r2SCAN gives Ba₂YbAg₅S₆ (space group C2/m) a formation energy of -1.18 eV per atom. r2SCAN gives Zr₅Ru₄Rh (space group P4/mmm) a formation energy of -0.73 eV per atom. r2SCAN gives Ca₄Al₆O₁₂S (space group I4̄3m) a formation energy of -3.24 eV per atom. r2SCAN gives HfCoZn₁₁ (space group C2/m) a formation energy of -0.11 eV per atom. r2SCAN predicts that HoRh₆Ge₄ (space group P6̄m2) has a formation energy of -0.78 eV per atom. r2SCAN gives ScHfCu (space group P4/nmm) a formation energy of -0.13 eV per atom. r2SCAN predicts that Fe₂CoNi₈ (space group C2/m) has a formation energy of -0.07 eV per atom. r2SCAN predicts that V₂MoAl (space group P4/mmm) has a formation energy of -0.20 eV per atom.